Computed values

Q: What does B3LYP-D4/C-PCM give for the intermediate that forms as the H$_{2}$PO$_{4}$⁻ ion splits the Hf–O bond of an aqueous Hf(OH)$_{3}$-OHf(OH)$_{3}$ cluster used to model HfO$_{2}$ (3 further explicit waters, etchant at 1 mol/L, a path on which the metal first binds the new group; at this point: with the bond whole and a new group other than water on the metal)?
A: The Hf-O distance (bond to the leaving group) is 2.199 Å.